{"compound": "reaction Ru(dmbd)(CO)3* → Ru(CO)3* + dmbd* on Ru(10-15) precovered with 5.9 O per nm²", "system": "1.69 nm² cell, dmbd: 2,3-dimethylbutadiene", "method": "RPBE//rev-vdW-DF2", "remark": "the layer rearranges into a higher form than its reference, and a lower one may exist; the search may have missed a lower arrangement of the layer; a lower path, on which other bonds change too, may exist; the clean surface was searched harder than the layer; DFT didn't follow the whole path; it binds differently on the clean surface", "change in apparent activation energy relative to the clean surface, both measured from the gas phase [eV]": 1.93}